Simulation summary

When monoclinic Lu₅Pd₄Zr₁₀N₂₀(13-1) surface (#12) is calculated with r²SCAN, the surface energy is 1.6 J/m². We ran r²SCAN on orthorhombic Ti₂Ge₃As(001) surface (#38) and found that its surface energy is 0.6 J/m². When the (101) surface of CsRbC2O4 (Pnma) is calculated with r²SCAN+rVV10, the surface energy is 0.3 J/m². When the (103) surface of MnFeCo2 (P4/mmm) is calculated with r²SCAN, the surface energy is 2.6 J/m². We ran r²SCAN+rVV10 on triclinic Cs₄Ag₂VAsTe₈(01-1) surface (#2) and found that its surface energy is 0.2 J/m². We ran r²SCAN on triclinic Ti₁₅Sn₄OsO₄₀(010) surface (#2) (remark: may be polar) and found that its surface energy is 1.0 J/m². We ran r²SCAN on orthorhombic Be₂GaGeSiN₅(150) surface (#21) and found that its surface energy is 2.6 J/m². We ran r²SCAN on triclinic GdGa₁₈B₅N₂₄(012) surface (#1) (remark: may be polar) and found that its surface energy is 1.5 J/m². When orthorhombic TlFeO₃(120) surface (#62) is calculated with r²SCAN+U, the surface energy is 1.1 J/m². We ran r²SCAN+rVV10 on orthorhombic Ta₃Ir₄Al₂Sb₃(113) surface (#42) (remark: may be polar) and found that its surface energy is 2.3 J/m². When orthorhombic Ta₂O₅(110) surface (#59) is calculated with r²SCAN, the surface energy is 0.8 J/m². When trigonal MgIn₄As₄Te(0001) surface (#164) is calculated with r²SCAN+rVV10, the surface energy is 0.2 J/m². We ran r²SCAN on tetragonal Be₂GeSiN₄(110) surface (#121) (remark: may be polar) and found that its surface energy is 3.1 J/m². We ran r²SCAN on tetragonal Lu₂CuAl(102) surface (#123) and found that its surface energy is 1.3 J/m². We ran r²SCAN on cubic Tb₂Ni₂O₇(211) surface (#227) (no spin) and found that its surface energy is 1.6 J/m². When hexagonal Ge₂Ta₉S₆(10-10) surface (#189) is calculated with r²SCAN, the surface energy is 0.7 J/m². We ran r²SCAN on monoclinic Ti₃NbGaGe₇(13-1) surface (#5) and found that its surface energy is 1.4 J/m². When monoclinic Li₂HfO₃(11-1) surface (#15) is calculated with r²SCAN, the surface energy is 1.2 J/m². We ran r²SCAN on cubic Zn₃BeSe₄(110) surface (#215) and found that its surface energy is 0.4 J/m². When the (010) surface of NaY14Ga3S12 (Cm) is calculated with r²SCAN, the surface energy is 0.8 J/m². We ran r²SCAN+rVV10 on rhombohedral Cs₂Dy₂SeS₃(01-15) surface (#166) and found that its surface energy is 0.6 J/m². When the (213) surface of Ru2NbSn (I4/mmm) is calculated with r²SCAN, the surface energy is 1.8 J/m². When the (100) surface of Hf2GeSi3 (Amm2) is calculated with r²SCAN, the surface energy is 1.4 J/m². We ran r²SCAN on KSbO3-type Bi₃Ir₃O₁₁(100) surface and found that its surface energy is 1.1 J/m².